Relaxed structures from a DFT study of As on Si's site near the interface of SiO2 on Si(001) (model 3)

They can include metastable forms and reference structures, such as a clean host or a free molecule. Learned potentials proposed many of the starting structures, and made any amorphous part.

A periodic cell (AsH6O69Si132, charge +1), relaxed in r2SCAN:
208
Lattice="10.8886 0 0 0 10.8886 0 0.5359 0.1607 30.0152" pbc="T T T"
O 2.824 8.25 0.137
O 8.45 2.664 0.186
Si 4.312 4.248 0.625
Si 1.661 7.156 0.565
Si 3.957 9.344 0.634
Si 1.299 1.279 0.68
Si 7.578 1.416 0.691
Si 7.439 7.362 0.737
Si 9.185 9.01 0.694
Si 9.51 3.817 0.818
O 6.081 1.851 1.011
Si 2.764 5.503 1.849
Si 8.302 5.506 1.94
Si 5.583 8.214 1.936
Si 2.828 0.056 1.967
Si 0.1 8.195 1.958
Si 8.422 10.708 2.114
Si 0.099 2.646 2.154
Si 5.419 2.907 2.157
Si 1.48 4.137 3.333
Si 4.207 6.795 3.264
Si 1.446 9.582 3.332
Si 4.116 1.42 3.414
Si 6.959 4.163 3.378
Si 9.685 6.795 3.357
Si 6.805 9.593 3.398
Si 9.649 1.312 3.485
Si 2.838 8.178 4.639
Si 8.27 2.741 4.74
Si 0.132 5.459 4.739
Si 5.533 5.479 4.712
Si 8.261 8.188 4.678
Si 5.506 0.077 4.767
Si 2.784 2.784 4.758
Si 0.127 10.856 4.803
Si 1.445 1.396 6.118
Si 6.901 1.408 6.112
Si 4.192 4.121 6.094
Si 9.654 4.088 6.09
Si 1.501 6.836 6.065
Si 6.904 6.84 6.071
Si 4.157 9.54 6.065
Si 9.61 9.512 6.104
Si 8.274 5.459 7.42
Si 5.536 8.2 7.436
Si 11.002 8.165 7.436
Si 2.815 10.906 7.442
Si 10.981 2.735 7.485
Si 5.548 2.767 7.459
Si 2.84 5.482 7.456
Si 8.266 10.911 7.453
Si 4.181 1.391 8.785
Si 9.619 1.373 8.845
Si 1.483 4.097 8.809
Si 6.925 4.115 8.815
Si 4.199 6.84 8.83
Si 9.648 6.799 8.789
Si 1.452 9.542 8.804
Si 6.89 9.561 8.808
Si 8.269 8.164 10.119
Si 5.525 0.056 10.155
Si 2.851 2.743 10.171
Si 8.262 2.748 10.201
Si 11.004 5.44 10.158
Si 5.574 5.471 10.179
Si 2.82 8.203 10.18
Si 10.996 10.891 10.184
Si 1.498 1.367 11.522
Si 4.226 4.101 11.541
Si 1.481 6.786 11.518
Si 6.946 6.827 11.536
Si 9.604 9.505 11.496
Si 4.172 9.602 11.528
Si 6.853 1.411 11.551
Si 9.658 4.1 11.55
Si 10.941 8.098 12.834
Si 5.564 8.235 12.818
Si 8.195 10.855 12.812
Si 11.04 2.72 12.868
Si 2.888 5.465 12.893
Si 8.305 5.465 12.925
Si 5.544 2.785 12.992
Si 2.833 10.938 12.953
Si 9.581 1.321 14.076
Si 1.415 9.444 14.131
Si 1.548 4.066 14.232
Si 4.267 6.901 14.205
Si 6.955 4.167 14.35
Si 9.65 6.799 14.337
Si 6.873 9.536 14.261
Si 4.188 1.418 14.388
Si 10.872 10.759 15.394
Si 8.364 2.684 15.544
Si 2.804 8.185 15.521
Si 11.087 5.396 15.6
Si 8.255 8.207 15.644
Si 5.752 5.769 15.652
Si 5.567 10.91 15.684
Si 3.037 2.986 15.759
O 1.059 0.895 16.091
Si 10.102 3.646 16.795
Si 7.251 1.156 16.937
Si 4.207 4.639 16.871
Si 1.782 6.572 16.891
Si 3.99 9.635 16.9
Si 9.396 9.767 16.92
Si 0.821 2.009 17.245
Si 6.906 7.138 17.248
O 2.333 2.615 17.25
O 3.004 5.619 17.428
O 8.337 10.916 17.445
H 3.079 10.567 17.623
O 4.998 4.011 18.147
O 6.729 1.993 18.238
H 9.706 4.022 18.164
O 1.07 7.228 18.198
O 9.979 9.004 18.252
Si 5.375 8.537 18.386
O 11.214 1.206 18.559
Si 6.294 3.409 18.89
O 7.544 4.454 18.89
O 9.557 6.434 18.927
Si 10.61 7.677 18.954
Si 7.981 6.018 19.109
O 5.994 9.814 19.241
O 4.778 7.506 19.528
Si 10.931 1.205 20.146
O 5.834 3.14 20.4
O 9.337 1.135 20.492
O 11.038 8.094 20.458
O 0.67 2.568 20.716
O 7.722 6.313 20.7
Si 5.663 10.386 20.727
O 4.689 0.783 20.767
O 0.711 10.739 20.752
O 3.261 2.927 21.07
Si 4.574 7.652 21.135
Si 4.735 2.327 21.255
O 1.601 4.935 21.439
Si 10.948 9.403 21.404
O 7.052 10.855 21.386
O 3.053 7.233 21.486
O 4.923 9.187 21.54
Si 8.611 0.218 21.625
Si 1.783 3.314 21.607
O 9.37 9.678 21.672
O 5.536 6.672 21.983
Si 7.029 6.092 22.151
Si 2.364 6.043 22.335
O 7.009 4.537 22.625
O 5.258 2.489 22.785
O 0.812 9.13 22.801
O 8.777 0.949 23.051
O 1.514 2.812 23.119
O 3.519 5.221 23.122
O 7.758 6.936 23.331
O 1.411 6.67 23.475
Si 6.248 3.483 23.601
H 1.996 3.222 23.844
Si 0.707 8.031 23.975
O 10.069 7.679 24.279
Si 8.146 1.211 24.499
O 7.27 2.568 24.46
O 5.387 4.338 24.679
Si 3.972 5.102 24.656
Si 8.613 7.174 24.677
O 7.23 10.818 24.95
O 2.799 4.196 25.334
O 4.106 6.556 25.342
O 1.376 8.605 25.317
O 9.393 1.43 25.513
O 8.712 5.776 25.514
O 7.979 8.336 25.624
O 5.465 8.847 25.724
Si 6.928 9.533 25.888
H 2.873 10.578 25.863
O 0.851 2.639 26.238
Si 4.595 7.656 26.423
Si 2.192 9.419 26.445
Si 10.219 2.216 26.646
Si 2.148 3.517 26.643
O 9.412 3.588 26.996
Si 9.03 5.172 26.979
O 3.293 8.378 27.068
O 3.285 2.565 27.304
O 5.406 4.17 27.45
O 7.062 10.085 27.435
O 5.493 6.853 27.527
O 10.298 6 27.602
O 1.161 9.961 27.587
O 1.762 4.714 27.658
O 10.343 1.159 27.889
O 5.624 1.518 27.862
O 7.708 5.373 27.896
Si 4.688 2.846 28.056
Si 6.112 5.477 28.122
Si 0.669 5.534 28.514
Si 11.046 10.744 28.571
As 6.509 0.24 28.7
O 1.429 6.77 29.229
O 9.919 9.712 29.15
H 7.67 7.343 29.317
O 5.128 10.198 29.275
H 2.349 2.321 29.643
O 4.383 3.209 29.608
O 10.959 4.518 29.614
O 5.797 5.411 29.727
O 0.903 0.322 29.93

A periodic cell (AsH6O69Si132, net moment 1 μB), relaxed in r2SCAN:
208
Lattice="10.8886 0 0 0 10.8886 0 0.5359 0.1607 30.0152" pbc="T T T"
O 2.805 7.976 0.124
O 8.276 2.695 0.252
Si 4.146 8.917 0.262
Si 4.401 4.111 0.64
Si 1.595 6.999 0.639
Si 1.237 1.467 0.731
Si 9.173 9.122 0.737
Si 7.205 1.56 0.807
Si 9.394 3.77 0.824
Si 7.514 7.363 0.76
O 3.669 10.394 0.762
Si 2.786 5.35 1.876
Si 5.632 8.108 1.948
Si 2.793 0.241 1.953
Si 8.354 5.527 1.973
Si 0.109 8.227 1.979
Si 5.675 2.805 2.09
Si 8.278 10.833 2.099
Si 10.852 2.659 2.23
Si 4.214 6.725 3.263
Si 1.505 9.613 3.296
Si 4.224 1.452 3.378
Si 1.461 4.077 3.369
Si 7.003 4.185 3.414
Si 9.723 6.816 3.389
Si 6.818 9.552 3.4
Si 9.593 1.253 3.541
Si 2.871 8.173 4.611
Si 2.839 2.76 4.749
Si 5.559 5.468 4.74
Si 8.271 8.178 4.698
Si 5.528 0.051 4.762
Si 8.285 2.745 4.783
Si 0.16 5.459 4.76
Si 0.164 10.851 4.797
Si 1.494 1.374 6.112
Si 6.909 1.396 6.123
Si 4.213 4.11 6.107
Si 9.681 4.086 6.113
Si 1.535 6.843 6.063
Si 6.928 6.832 6.092
Si 4.178 9.526 6.063
Si 9.643 9.504 6.104
Si 8.295 5.45 7.438
Si 0.137 8.156 7.44
Si 5.562 8.199 7.443
Si 2.839 10.885 7.449
Si 0.139 2.727 7.479
Si 5.56 2.749 7.474
Si 2.869 5.486 7.459
Si 8.298 10.909 7.451
Si 4.197 1.375 8.796
Si 9.653 1.371 8.839
Si 1.513 4.096 8.81
Si 6.944 4.101 8.822
Si 4.226 6.839 8.836
Si 9.673 6.793 8.796
Si 1.474 9.531 8.811
Si 6.919 9.561 8.809
Si 8.293 8.162 10.121
Si 2.874 2.738 10.175
Si 8.292 2.742 10.2
Si 11.029 5.433 10.161
Si 5.599 5.466 10.182
Si 2.844 8.198 10.186
Si 5.552 10.938 10.161
Si 11.02 10.887 10.186
Si 1.519 1.366 11.525
Si 4.25 4.097 11.543
Si 1.504 6.781 11.521
Si 6.97 6.824 11.538
Si 9.626 9.503 11.498
Si 4.197 9.598 11.531
Si 6.881 1.407 11.551
Si 9.682 4.097 11.553
Si 10.962 8.094 12.833
Si 5.588 8.232 12.82
Si 8.219 10.853 12.814
Si 11.063 2.718 12.871
Si 2.911 5.46 12.895
Si 8.33 5.464 12.927
Si 5.572 2.784 12.99
Si 2.856 10.937 12.953
Si 9.602 1.32 14.077
Si 1.433 9.443 14.126
Si 1.569 4.066 14.234
Si 4.288 6.898 14.205
Si 9.672 6.799 14.34
Si 6.895 9.536 14.261
Si 4.213 1.421 14.383
Si 6.979 4.167 14.351
Si 10.895 10.761 15.391
Si 8.388 2.684 15.544
Si 2.817 8.182 15.514
Si 11.108 5.395 15.605
Si 8.277 8.211 15.647
Si 5.776 5.771 15.653
Si 5.589 10.913 15.682
Si 3.066 2.99 15.753
O 1.087 0.897 16.083
Si 10.127 3.644 16.8
Si 7.274 1.159 16.936
Si 4.231 4.644 16.87
Si 1.801 6.573 16.893
Si 4.001 9.639 16.881
Si 9.418 9.772 16.918
Si 0.853 2.011 17.237
O 2.365 2.615 17.247
Si 6.922 7.146 17.249
O 3.025 5.622 17.431
O 8.358 10.919 17.449
H 3.094 10.566 17.616
O 5.02 4.017 18.149
O 6.756 2.003 18.236
H 9.731 4.014 18.172
O 1.091 7.228 18.204
O 10.003 9.011 18.252
Si 5.374 8.541 18.368
O 0.376 1.199 18.553
Si 6.319 3.417 18.888
O 7.565 4.467 18.899
O 9.574 6.442 18.931
Si 10.63 7.683 18.955
Si 7.996 6.034 19.114
O 5.978 9.828 19.22
O 4.766 7.518 19.513
Si 10.953 1.209 20.133
O 9.352 1.133 20.436
O 5.86 3.14 20.397
O 11.054 8.104 20.46
O 0.68 2.575 20.711
O 7.734 6.342 20.703
Si 5.656 10.398 20.707
O 4.688 0.798 20.767
O 0.725 10.748 20.759
O 3.274 2.954 21.031
Si 4.564 7.664 21.12
Si 4.742 2.346 21.245
O 7.056 10.861 21.339
O 1.606 4.942 21.443
Si 10.953 9.413 21.405
O 3.046 7.243 21.479
O 4.916 9.2 21.522
Si 8.614 0.232 21.574
Si 1.8 3.322 21.596
O 9.372 9.694 21.651
O 5.529 6.683 21.957
Si 7.027 6.125 22.151
Si 2.365 6.055 22.34
O 7.013 4.567 22.616
O 5.248 2.526 22.778
O 0.802 9.141 22.808
O 8.766 1 22.978
O 1.56 2.797 23.102
O 3.523 5.242 23.13
O 7.724 6.986 23.334
O 1.404 6.682 23.469
Si 6.245 3.516 23.592
H 2.02 3.216 23.837
Si 0.691 8.035 23.979
O 10.052 7.669 24.255
Si 8.15 1.231 24.438
O 7.27 2.589 24.433
O 5.395 4.372 24.672
Si 3.974 5.132 24.67
Si 8.587 7.213 24.683
O 7.237 10.838 24.885
O 2.808 4.22 25.343
O 4.101 6.594 25.336
O 1.35 8.602 25.323
O 9.414 1.435 25.424
O 8.653 5.811 25.509
O 8.001 8.395 25.631
O 5.49 8.855 25.696
H 2.829 10.606 25.782
Si 6.932 9.585 25.893
O 0.789 2.713 26.122
Si 4.593 7.702 26.415
Si 2.172 9.462 26.419
Si 10.19 2.246 26.579
Si 2.051 3.587 26.621
O 9.352 3.598 26.916
Si 8.928 5.168 26.968
O 3.297 8.448 27.043
O 3.088 2.619 27.39
O 5.19 4.242 27.424
O 6.973 10.22 27.402
O 5.451 6.895 27.54
O 5.404 1.525 27.621
O 1.603 4.801 27.576
O 1.157 10.007 27.56
O 10.134 6.009 27.676
As 7.126 1.073 27.79
O 10.352 1.199 27.817
O 7.572 5.289 27.836
Si 4.563 2.849 28.006
Si 5.995 5.48 28.115
Si 0.513 5.487 28.548
Si 11.082 10.83 28.562
O 9.986 9.811 29.198
O 1.261 6.669 29.345
H 7.732 7.273 29.35
O 7.105 0.897 29.547
O 4.473 3.089 29.605
O 10.841 4.365 29.558
O 5.732 5.389 29.721
O 1.023 0.495 29.824
H 2.284 2.659 29.835

A periodic cell (AsH6O69Si132, charge -1), relaxed in r2SCAN:
208
Lattice="10.8886 0 0 0 10.8886 0 0.5359 0.1607 30.0152" pbc="T T T"
Si 6.628 2.003 0.095
O 2.707 8.242 0.179
Si 3.892 9.306 0.617
Si 1.264 1.309 0.696
Si 9.216 3.779 0.674
Si 1.52 7.216 0.672
Si 4.285 4.584 0.776
Si 7.399 7.494 0.803
Si 8.995 9.297 0.81
Si 2.816 0.081 1.949
Si 5.508 2.93 1.948
Si 8.267 5.575 1.91
Si 8.016 0.243 1.953
Si 2.695 5.685 2.043
Si 5.52 8.279 1.993
Si 10.841 8.35 1.978
Si 10.774 2.64 2.054
Si 4.19 1.461 3.283
Si 1.369 4.114 3.26
Si 6.928 4.195 3.323
Si 9.657 6.835 3.349
Si 1.424 9.627 3.338
Si 9.523 1.266 3.436
Si 4.186 6.909 3.391
Si 6.84 9.68 3.362
Si 2.777 2.784 4.636
Si 5.503 0.112 4.729
Si 8.255 2.782 4.697
Si 0.105 5.477 4.712
Si 5.532 5.497 4.71
Si 8.216 8.216 4.652
Si 2.805 8.271 4.704
Si 0.091 0.028 4.768
Si 4.148 4.133 6.035
Si 1.449 1.426 6.063
Si 6.88 1.457 6.076
Si 9.616 4.127 6.069
Si 1.467 6.862 6.052
Si 6.892 6.869 6.066
Si 9.59 9.539 6.063
Si 4.143 9.629 6.081
Si 2.791 0.077 7.445
Si 8.247 0.056 7.412
Si 5.513 2.796 7.423
Si 10.977 2.77 7.433
Si 2.82 5.503 7.422
Si 8.254 5.492 7.417
Si 5.519 8.24 7.414
Si 10.966 8.195 7.413
Si 4.169 1.428 8.781
Si 9.616 1.397 8.799
Si 1.468 4.121 8.781
Si 6.9 4.135 8.787
Si 9.632 6.827 8.78
Si 4.184 6.862 8.796
Si 1.433 9.566 8.776
Si 6.885 9.592 8.784
Si 5.519 0.079 10.137
Si 10.994 5.463 10.137
Si 2.804 8.223 10.148
Si 8.257 8.194 10.104
Si 2.836 2.775 10.157
Si 8.251 2.765 10.163
Si 5.56 5.495 10.152
Si 10.98 10.913 10.156
Si 1.487 1.384 11.496
Si 6.857 1.426 11.53
Si 4.218 4.126 11.524
Si 9.646 4.114 11.52
Si 1.474 6.806 11.496
Si 6.936 6.845 11.511
Si 9.598 9.528 11.481
Si 4.163 9.615 11.499
Si 11.028 2.733 12.842
Si 10.939 8.117 12.817
Si 5.555 8.248 12.793
Si 8.197 10.875 12.804
Si 2.881 5.486 12.874
Si 8.297 5.477 12.898
Si 2.824 10.951 12.925
Si 5.541 2.799 12.967
Si 9.588 1.335 14.074
Si 1.415 9.461 14.118
Si 1.542 4.075 14.201
Si 4.266 6.914 14.188
Si 6.867 9.542 14.236
Si 6.956 4.174 14.328
Si 9.647 6.805 14.311
Si 4.185 1.424 14.36
Si 10.871 10.763 15.392
Si 8.36 2.693 15.536
Si 2.811 8.201 15.507
Si 11.084 5.398 15.574
Si 5.748 5.769 15.632
Si 8.243 8.204 15.619
Si 3.035 2.994 15.723
Si 5.562 10.912 15.662
O 1.053 0.855 16.158
Si 10.109 3.646 16.779
Si 4.207 4.636 16.848
Si 1.788 6.573 16.85
Si 7.245 1.151 16.914
Si 4.005 9.636 16.902
Si 9.381 9.757 16.893
O 2.341 2.63 17.222
Si 6.904 7.128 17.226
Si 0.832 2.021 17.258
O 3.003 5.619 17.404
O 8.334 10.915 17.428
H 3.103 10.563 17.64
O 4.977 3.995 18.136
O 6.701 1.965 18.223
H 9.731 4.02 18.154
O 1.074 7.232 18.155
O 9.97 8.996 18.228
Si 5.391 8.524 18.384
O 0.38 1.297 18.629
O 7.535 4.42 18.828
Si 6.277 3.386 18.868
O 9.563 6.41 18.859
Si 10.608 7.66 18.908
Si 7.991 5.98 19.057
O 6.036 9.778 19.257
O 4.783 7.49 19.52
Si 10.979 1.19 20.207
O 5.843 3.123 20.389
O 11.044 8.048 20.414
O 9.381 1.099 20.527
O 7.772 6.23 20.657
O 0.747 10.682 20.729
O 4.756 0.742 20.794
Si 5.719 10.339 20.751
O 0.714 2.5 20.892
O 3.31 2.857 21.143
Si 4.623 7.6 21.135
Si 4.799 2.285 21.292
Si 10.987 9.342 21.381
O 7.107 10.805 21.414
O 3.122 7.15 21.52
O 1.687 4.863 21.591
O 4.974 9.134 21.552
Si 8.666 0.168 21.659
Si 1.859 3.243 21.749
O 9.415 9.624 21.67
O 5.605 6.61 21.937
Si 7.091 6.015 22.116
Si 2.484 5.984 22.446
O 7.064 4.47 22.612
O 0.88 9.046 22.75
O 5.353 2.438 22.808
O 8.869 0.878 23.082
O 3.653 5.197 23.237
O 1.655 2.737 23.266
O 7.846 6.859 23.263
Si 6.34 3.43 23.637
O 1.556 6.652 23.574
H 2.107 3.185 23.991
Si 0.771 7.999 23.976
O 10.142 7.573 24.201
O 7.385 2.52 24.465
Si 8.296 1.185 24.554
Si 8.687 7.079 24.622
O 5.508 4.276 24.737
Si 4.109 5.081 24.786
O 7.414 10.802 25.065
O 1.365 8.666 25.296
O 2.918 4.188 25.446
O 4.277 6.554 25.421
O 9.582 1.475 25.487
O 8.761 5.698 25.473
O 8.052 8.247 25.53
O 5.541 8.914 25.624
Si 7.06 9.452 25.912
H 2.794 10.672 25.878
O 1.003 2.615 26.373
Si 4.684 7.77 26.422
Si 2.165 9.474 26.446
Si 10.328 2.236 26.706
Si 2.28 3.528 26.788
O 9.476 3.598 26.984
Si 9.049 5.173 26.986
O 3.333 8.464 26.985
O 3.509 2.679 27.475
O 5.191 4.664 27.487
O 7.192 9.786 27.497
O 10.319 6.02 27.574
O 5.636 7.182 27.603
O 1.107 9.925 27.583
O 1.775 4.739 27.72
O 10.379 1.171 27.925
O 7.706 5.441 27.862
Si 6.152 5.769 28.212
As 6.077 11.003 28.201
Si 4.686 3.391 28.365
Si 0.623 5.504 28.564
Si 11.03 10.729 28.614
O 6.048 2.68 28.87
O 9.909 9.737 29.216
O 5.092 9.934 29.214
O 1.335 6.709 29.361
H 7.685 7.475 29.368
O 7.232 0.628 29.467
O 10.805 4.434 29.537
H 2.393 2.328 29.681
O 3.918 3.926 29.685
O 5.859 5.65 29.821
O 0.999 0.288 29.9
O 8.548 3.073 29.94

A periodic cell (AsH6O69Si132, charge -1), relaxed in r2SCAN:
208
Lattice="10.8886 0 0 0 10.8886 0 0.5359 0.1607 30.0152" pbc="T T T"
Si 2.086 1.091 0.017
O 2.848 8.164 0.225
O 8.339 2.738 0.259
Si 7.2 1.627 0.699
Si 1.632 7.159 0.707
Si 4.042 9.218 0.695
Si 4.186 4.463 0.78
Si 7.54 7.436 0.776
Si 9.191 9.241 0.812
Si 9.553 3.704 0.87
Si 2.9 0.036 1.926
Si 5.533 2.845 1.906
Si 8.398 5.525 1.926
Si 5.656 8.175 2.034
Si 0.073 8.291 2.04
Si 8.252 0.078 2.122
Si 0.195 2.489 2.114
Si 2.744 5.623 2.143
Si 4.209 1.451 3.301
Si 6.913 4.218 3.297
Si 1.448 9.683 3.343
Si 1.383 4.096 3.364
Si 9.693 6.833 3.406
Si 4.226 6.901 3.439
Si 6.848 9.635 3.443
Si 9.613 1.411 3.507
Si 2.825 2.791 4.691
Si 8.214 2.816 4.729
Si 8.273 8.223 4.717
Si 2.83 8.304 4.712
Si 0.096 0.055 4.802
Si 5.512 0.12 4.769
Si 0.136 5.496 4.781
Si 5.558 5.498 4.753
Si 1.48 1.429 6.097
Si 6.891 1.462 6.124
Si 4.193 4.124 6.089
Si 9.621 4.136 6.097
Si 1.501 6.89 6.089
Si 6.923 6.868 6.103
Si 4.166 9.626 6.117
Si 9.634 9.553 6.119
Si 8.27 0.063 7.449
Si 2.849 5.509 7.448
Si 5.544 8.236 7.448
Si 2.81 0.073 7.481
Si 5.535 2.789 7.485
Si 10.99 2.77 7.455
Si 8.279 5.494 7.46
Si 11.005 8.204 7.465
Si 4.175 1.43 8.823
Si 9.636 1.404 8.835
Si 1.481 4.128 8.801
Si 6.923 4.137 8.831
Si 9.655 6.833 8.815
Si 4.206 6.862 8.831
Si 1.457 9.574 8.827
Si 6.902 9.596 8.814
Si 8.271 8.195 10.135
Si 5.528 0.077 10.167
Si 2.839 2.779 10.19
Si 8.271 2.766 10.202
Si 5.574 5.493 10.191
Si 11.011 5.461 10.167
Si 2.826 8.22 10.186
Si 10.995 10.92 10.196
Si 1.497 1.389 11.536
Si 1.493 6.798 11.525
Si 6.95 6.844 11.543
Si 9.611 9.528 11.51
Si 4.179 9.614 11.536
Si 6.863 1.425 11.558
Si 4.226 4.123 11.556
Si 9.665 4.114 11.554
Si 10.954 8.109 12.835
Si 5.564 8.241 12.826
Si 8.198 10.869 12.826
Si 11.039 2.733 12.88
Si 2.891 5.478 12.913
Si 8.308 5.474 12.927
Si 5.544 2.793 12.999
Si 2.836 10.949 12.958
Si 9.583 1.332 14.09
Si 1.428 9.447 14.138
Si 1.554 4.067 14.245
Si 4.271 6.91 14.222
Si 9.664 6.803 14.328
Si 6.874 9.536 14.263
Si 4.187 1.422 14.401
Si 6.959 4.171 14.351
Si 10.876 10.757 15.389
Si 2.813 8.194 15.543
Si 8.36 2.689 15.557
Si 11.092 5.399 15.602
Si 8.264 8.199 15.631
Si 5.75 5.758 15.661
Si 5.565 10.901 15.69
Si 3.027 2.975 15.785
O 1.069 0.878 16.105
Si 10.106 3.65 16.796
Si 7.249 1.143 16.93
Si 4.206 4.628 16.886
Si 1.789 6.567 16.89
Si 4.016 9.62 16.938
Si 9.395 9.759 16.904
Si 0.8 1.996 17.245
Si 6.936 7.114 17.237
O 2.314 2.602 17.28
O 3.009 5.618 17.446
O 8.339 10.907 17.442
H 3.121 10.546 17.689
O 6.708 1.957 18.241
O 4.988 3.993 18.169
H 9.746 4.011 18.179
O 1.069 7.215 18.199
O 9.967 8.981 18.235
Si 5.451 8.523 18.388
O 11.126 1.177 18.531
O 7.554 4.41 18.84
Si 6.295 3.381 18.883
O 9.553 6.403 18.921
Si 10.596 7.653 18.931
Si 7.982 5.969 19.108
O 6.079 9.799 19.243
O 4.93 7.471 19.552
Si 10.902 1.196 20.129
O 5.87 3.123 20.408
O 11.006 8.07 20.436
O 9.335 1.179 20.585
O 0.697 2.558 20.621
O 4.702 0.763 20.697
O 7.74 6.173 20.716
Si 5.703 10.39 20.71
O 0.676 10.719 20.718
O 3.28 2.879 20.976
Si 4.681 7.646 21.148
Si 4.747 2.296 21.22
O 1.693 4.923 21.247
O 3.145 7.227 21.417
Si 10.904 9.384 21.367
O 7.045 10.917 21.412
Si 1.814 3.31 21.498
O 4.971 9.196 21.532
O 9.328 9.669 21.63
Si 8.605 0.227 21.69
O 5.641 6.72 22.056
Si 2.427 6.008 22.192
Si 7.087 6.012 22.197
O 6.943 4.471 22.7
O 5.202 2.434 22.769
O 0.756 9.092 22.755
O 1.511 2.86 23.014
O 3.575 5.189 22.998
O 8.767 0.854 23.161
O 1.383 6.585 23.262
O 7.949 6.785 23.327
Si 6.169 3.396 23.651
H 1.907 3.315 23.766
Si 0.777 7.941 23.883
O 10.201 7.573 24.391
O 7.162 2.441 24.49
Si 8.087 1.112 24.604
Si 3.928 5.112 24.57
O 5.273 4.23 24.722
Si 8.731 7.043 24.723
O 1.688 8.485 25.067
O 7.22 10.692 25.058
O 2.643 4.341 25.192
O 4.132 6.581 25.188
O 9.291 1.416 25.633
O 8.794 5.668 25.587
O 8.052 8.211 25.599
O 5.551 8.698 25.922
O 0.689 2.824 26.029
Si 7.034 9.379 26.03
H 2.913 10.502 25.998
Si 2.201 9.273 26.375
Si 1.911 3.762 26.51
Si 4.571 7.51 26.454
Si 10.201 2.235 26.685
Si 8.959 5.128 27.116
O 3.26 8.239 27.076
O 9.382 3.558 27.153
O 0.888 9.665 27.243
O 2.993 2.877 27.299
O 1.48 5.002 27.431
O 5.255 6.49 27.508
O 7.283 9.868 27.558
O 10.631 1.177 27.837
O 5.407 3.768 27.897
O 7.551 5.272 27.87
O 10.061 6.062 27.877
As 6.111 0.17 28.281
Si 6.003 5.264 28.267
Si 11.288 10.684 28.415
Si 4.05 3.076 28.495
Si 0.542 5.576 28.623
O 4.095 1.615 29.223
O 1.753 10.995 29.247
O 5.348 9.866 29.344
O 10.201 9.926 29.329
O 7.264 0.943 29.386
O 1.364 6.732 29.397
H 7.699 7.414 29.369
O 10.998 4.39 29.613
O 3.613 4.115 29.664
H 1.89 2.488 29.764
O 5.809 5.477 29.868
